{"formula": "Ni3Au4", "sg": "I4/mmm", "case": "spins alternating (100) planes", "xc": "r2SCAN meta-GGA", "density of states within about 0.4 eV of the Fermi level [states/eV per atom]": 1.137, "largest spin moment on one atom [μB]": 0.036}
{"formula": "Mo3VSe4Te4", "sg": "#6", "xc": "rMS-RPBEl", "density of states within about 0.4 eV of the Fermi level [states/eV per atom]": 0.371}
{"formula": "lead silver tin sulfide (PbAg2SnS4)", "sg": "#74", "xc": "r2SCAN meta-GGA", "density of states within about 0.4 eV of the Fermi level [states/eV per atom]": 0.262, "energy relative to the I222 (form 1) structure [meV/atom]": 49.84}
{"formula": "iron gallium carbide (Fe2GaC)", "sg": "#187", "case": "biaxial ε_∥ = -2%, (10-10) plane", "xc": "r2SCAN meta-GGA", "remark": "doubtful", "density of states within about 0.4 eV of the Fermi level [states/eV per atom]": 0.469, "largest spin moment on one atom [μB]": 1.571, "energy relative to the unstrained cell [meV/atom]": 9.756, "mean in-plane stress, positive in tension [GPa]": -7.609}
{"formula": "Co2Fe5Ni5", "sg": "C2/m", "xc": "r2SCAN meta-GGA", "density of states within about 0.4 eV of the Fermi level [states/eV per atom]": 0.648, "spin polarisation near the Fermi level [%]": -58.70, "largest spin moment on one atom [μB]": 3.038}
{"formula": "Pd2AgCu3 intermetallic", "sg": "#139", "xc": "AM05", "density of states within about 0.4 eV of the Fermi level [states/eV per atom]": 0.312}
{"formula": "Hf4Cr3C2N5", "sg": "R3m", "xc": "DFT (PBEsol)", "density of states within about 0.4 eV of the Fermi level [states/eV per atom]": 0.405, "spin polarisation near the Fermi level [%]": 24.71, "largest spin moment on one atom [μB]": 2.029}
{"formula": "Ni2Cu4In7Sn intermetallic", "sg": "#6", "xc": "DFT (PBEsol)", "density of states within about 0.4 eV of the Fermi level [states/eV per atom]": 0.429}
{"formula": "MoIr3 intermetallic", "sg": "#63", "case": "cell parameters taken from MnIr3", "xc": "r2SCAN meta-GGA", "density of states within about 0.4 eV of the Fermi level [states/eV per atom]": 0.562}
{"formula": "hafnium tantalum aluminum carbide (Hf3TaAl2C2)", "sg": "#164", "case": "ordered, space group P-3m1, 0% unlike pairs", "xc": "v2-sregTM", "density of states within about 0.4 eV of the Fermi level [states/eV per atom]": 0.323}
{"formula": "Sr3Ta2O3S4", "sg": "#173", "xc": "optB86b-vdW", "density of states within about 0.4 eV of the Fermi level [states/eV per atom]": 0.282}
{"formula": "TaMoRh2", "sg": "P4/mmm", "case": "at 2.5 GPa", "xc": "r2SCAN meta-GGA", "density of states within about 0.4 eV of the Fermi level [states/eV per atom]": 0.671}
{"formula": "barium vanadium oxide (Ba3V2O6)", "sg": "#139", "xc": "DFT (PBEsol)", "density of states within about 0.4 eV of the Fermi level [states/eV per atom]": 0.458, "spin polarisation near the Fermi level [%]": 60.17}
{"formula": "Zr6FeGa5 intermetallic", "sg": "#71", "xc": "DFT (PBEsol)", "density of states within about 0.4 eV of the Fermi level [states/eV per atom]": 0.739, "spin polarisation near the Fermi level [%]": 5.42, "shear modulus (Hill average) [GPa]": 46.66, "Young's modulus (Hill average) [GPa]": 123.5, "largest spin moment on one atom [μB]": 1.714, "Poisson's ratio (Hill average)": 0.323}
{"formula": "cerium copper hafnium nitride (CeCuHf2N4)", "sg": "#63", "xc": "HSE06 hybrid DFT", "density of states within about 0.4 eV of the Fermi level [states/eV per atom]": 0.102, "spin polarisation near the Fermi level [%]": 51.39, "largest spin moment on one atom [μB]": 0.748}
{"formula": "Sc2IrCrO8", "sg": "Cmmm", "xc": "PBEsol+U+SOC", "density of states within about 0.4 eV of the Fermi level [states/eV per atom]": 0.449, "largest spin moment on one atom [μB]": 2.042, "largest orbital moment on one atom, in size [μB]": 0.071}
{"formula": "titanium vanadium tin sulfide (TiVSn2S8)", "sg": "#10", "case": "+2% (001) biaxial strain, out-of-plane dimension fixed", "xc": "rev-vdW-DF2", "density of states within about 0.4 eV of the Fermi level [states/eV per atom]": 0.404, "spin polarisation near the Fermi level [%]": 32.54, "largest spin moment on one atom [μB]": 0.674, "energy relative to the unstrained cell [meV/atom]": 4.299, "mean in-plane stress, positive in tension [GPa]": 1.741}
{"formula": "Al7P2As3Bi2", "sg": "R3m", "case": "+1.6% biaxial strain in the (0001) plane, other dimensions held", "xc": "SG4", "density of states within about 0.4 eV of the Fermi level [states/eV per atom]": 0.095, "energy relative to the unstrained cell [meV/atom]": 5.437, "mean in-plane stress, positive in tension [GPa]": 2.239}
{"formula": "PdGa5 intermetallic", "sg": "#140", "case": "applied [110]–[001] shear of +6.75%", "xc": "MVS", "density of states within about 0.4 eV of the Fermi level [states/eV per atom]": 0.244}
{"formula": "MoCo5Pt6 intermetallic", "sg": "#71", "case": "P = 4 GPa", "xc": "DFT (PBEsol)", "density of states within about 0.4 eV of the Fermi level [states/eV per atom]": 1.133, "spin polarisation near the Fermi level [%]": -51.59, "largest spin moment on one atom [μB]": 1.825}
{"formula": "Pd8SbP2", "sg": "#12", "case": "biaxial ε_∥ = +0.75%, (100) plane", "xc": "HSE06 hybrid DFT", "density of states within about 0.4 eV of the Fermi level [states/eV per atom]": 0.299}
{"formula": "Pt3Mg7", "sg": "Im-3m", "xc": "r2SCAN meta-GGA", "remark": "doubtful", "density of states within about 0.4 eV of the Fermi level [states/eV per atom]": 0.334}
{"formula": "Sr3Sc2O7", "sg": "I4/mmm", "case": "+1.5% biaxial strain in the (001) plane, other dimensions held", "xc": "r2SCAN meta-GGA", "density of states within about 0.4 eV of the Fermi level [states/eV per atom]": 0.932, "energy relative to the unstrained cell [meV/atom]": 5.074, "mean in-plane stress, positive in tension [GPa]": 3.863}
{"formula": "Ru4AgPt3Al8 intermetallic", "sg": "#139", "xc": "AM05", "density of states within about 0.4 eV of the Fermi level [states/eV per atom]": 0.315}
{"formula": "Nb2Mo5W5", "sg": "P2/c", "case": "+1% biaxial strain in the (001) plane, other dimensions held", "xc": "r2SCAN meta-GGA", "density of states within about 0.4 eV of the Fermi level [states/eV per atom]": 0.465, "energy relative to the unstrained cell [meV/atom]": 6.353, "mean in-plane stress, positive in tension [GPa]": 6.253}
{"formula": "Ca3Ni8In", "sg": "R3m", "xc": "SG4", "density of states within about 0.4 eV of the Fermi level [states/eV per atom]": 0.881}
{"formula": "Ta4MoSSe9", "sg": "#160", "case": "biaxial ε_∥ = -1.2%, (0001) plane", "xc": "r2SCAN meta-GGA", "density of states within about 0.4 eV of the Fermi level [states/eV per atom]": 0.503}
{"formula": "Ti3RuCoCu intermetallic", "sg": "#139", "case": "biaxial ε_∥ = -0.75%, (001) plane", "xc": "DFT (PBEsol)", "density of states within about 0.4 eV of the Fermi level [states/eV per atom]": 0.936, "spin polarisation near the Fermi level [%]": 8.80, "largest spin moment on one atom [μB]": 0.501, "energy relative to the unstrained cell [meV/atom]": 1.085, "mean in-plane stress, positive in tension [GPa]": -1.595}
{"formula": "hafnium titanium nickel germanide (Hf2TiNi4Ge4)", "sg": "#71", "case": "-0.8% [010] uniaxial strain", "xc": "r2SCAN meta-GGA", "density of states within about 0.4 eV of the Fermi level [states/eV per atom]": 0.403, "energy relative to the unstrained cell [meV/atom]": 0.604, "uniaxial stress, positive in tension [GPa]": -1.610}
{"formula": "HfTaW6S12Se4", "sg": "Imm2", "case": "at 2 GPa", "xc": "r²SCAN+D3(BJ)", "density of states within about 0.4 eV of the Fermi level [states/eV per atom]": 0.169}
{"formula": "MnRh2Cd4", "sg": "P4/mmm", "case": "on the lattice of MnRh2Ga4", "xc": "BEEF-vdW", "density of states within about 0.4 eV of the Fermi level [states/eV per atom]": 0.523, "largest spin moment on one atom [μB]": 3.378}
{"formula": "hafnium tantalum tungsten nitride (Hf3Ta2WN6)", "sg": "#156", "case": "+3% strain along the [11-20] axis, no transverse cell relaxation", "xc": "WC", "density of states within about 0.4 eV of the Fermi level [states/eV per atom]": 0.345}